## methylated amorphous SiO₂ with 2.8 Si-CH₃/nm² and 1.4 OH/nm² (model of SiOCH), reaction Ru(tmm)(CO)3 → Ru(tmm)(CO)2* + CO (Ru(tmm)(CO)3 = tricarbonyl(trimethylenemethane)ruthenium) at a full inhibitor layer of HCOOH (bound by HCOOH + OH* → CHO2* + H2O; 1.4 per nm²), less one molecule per cell,, at a gas pressure of 10 Pa, in a 1.45 nm² simulation cell
transition-state theory on HSE06-D3(BJ)//r2SCAN+rVV10 results
remark: not checked against measurements; an unconfirmed saddle; one patch of a glass that a learned potential made; the slab may have a lower form; with estimated vibrations
activation energy for reaction out of the adsorbed state from the Arrhenius equation at 250 °C: 1.79 eV
log10(k/s⁻¹) from the adsorbed state at 250 °C: -4.2
lg(k_rev/s⁻¹), T = 250 °C: 8.9
log10 of the reactive sticking probability at 250 °C: -17.1